{"formula": "Au4Sn2BiSb (gold tin bismuth antimonide)", "sg": "I-4m2", "xc": "r2SCAN", "V/N [Å³/atom]": 23.7}
{"formula": "Ba2InP2", "sg": "Cmc21", "case": "+0.5% biaxial strain in the (001) plane", "xc": "r2SCAN", "longest P–X distance (X = first-shell neighbor) [Å]": 2.667, "strain component in the direction normal to (001) [%]": -0.467}
{"formula": "TiCuB (titanium copper boride)", "sg": "P-3m1", "xc": "PBEsol", "remark": "doubtful: the average over energy may be far from the value at the Fermi level itself, and can even change the other way", "near-Fermi-level density of states (DOS, window half-width ≈ 0.2 eV) [states/eV per atom]": 0.474}
{"formula": "Sc4As2SbSe", "sg": "P2/m", "xc": "LDA", "remark": "doubtful: it includes the strain energy of another functional's geometry", "E_f [eV per atom]": -1.45}
{"formula": "Cr-Au compound CrAu2", "sg": "I4/mmm", "case": "+2.4% uniaxial strain along [001]", "xc": "LDA", "V/N [Å³/atom]": 15.7}
{"formula": "BaAuCu2", "sg": "R-3m", "xc": "LDA", "near-Fermi-level density of states (DOS, window half-width ≈ 0.2 eV) [states/eV per atom]": 0.521, "average band velocity magnitude at E_F [10⁵ m/s]": 4.860}
{"formula": "TlLiZnS2", "sg": "I-4m2", "xc": "PBEsol", "remark": "doubtful", "ν_H": 0.313, "Debye temperature from elastic constants [K]": 214.6}
{"formula": "CdZn3O4", "sg": "P-4m2", "case": "-2.25% biaxial strain in the (001) plane", "xc": "HSE06", "V/N [Å³/atom]": 12.9}
{"formula": "MoPt3S8 (molybdenum platinum sulfide)", "sg": "C2/m", "xc": "r2SCAN+rVV10", "unit-cell edge length a [Å]": 21.84, "length of lattice vector b [Å]": 3.487, "lattice constant c [Å]": 6.172, "crystallographic density D_x [g cm⁻³]": 6.889, "average distance from each atom to its closest neighbor [Å]": 2.395, "β (conventional cell) [degrees]": 105.9}
{"formula": "Pt-Au compound Pt3Au", "sg": "Cmmm", "xc": "PBEsol", "V/N [Å³/atom]": 15.5}
{"formula": "SrFeAlSe4 (strontium iron aluminum selenide)", "sg": "P4/nbm", "case": "at 3 GPa", "xc": "PBEsol", "unit-cell edge length a [Å]": 7.464, "lattice constant c [Å]": 5.936, "crystallographic density D_x [g cm⁻³]": 4.884, "average distance from each atom to its closest neighbor [Å]": 2.480, "shortest center-to-vertex distance in the Al coordination polyhedron [Å]": 2.398, "longest Al–X distance (X = first-shell neighbor) [Å]": 2.398}
{"formula": "Mg2InAl2", "sg": "P2/m", "xc": "PBEsol", "remark": "without LO-TO splitting", "highest Γ-point phonon frequency [cm^-1]": 340}
{"formula": "Ca4AsS2Cl", "sg": "I4/mmm", "xc": "HSE06", "V/N [Å³/atom]": 24.5}
{"formula": "V-Ta compound V3Ta5", "sg": "P4/mmm", "xc": "PBEsol+SOC", "near-Fermi-level density of states (DOS, window half-width ≈ 0.2 eV) [states/eV per atom]": 1.621}
{"formula": "Cr7S8", "sg": "C2/m", "case": "on the lattice of Cr7Se8", "xc": "v2-sregTM", "near-Fermi-level density of states (DOS, window half-width ≈ 0.4 eV) [states/eV per atom]": 0.518, "spin polarization near the Fermi level [%]": 45.43, "maximum site-projected spin moment [Bohr magnetons]": 3.510}
{"formula": "Cs2ScAlF4Cl4", "sg": "I4/mmm", "case": "on the lattice of Rb2ScAlF4Cl4", "xc": "HSE06", "average distance from each atom to its closest neighbor [Å]": 2.269, "mean distance between the cesium site and the 8 closest atoms [Å]": 3.327}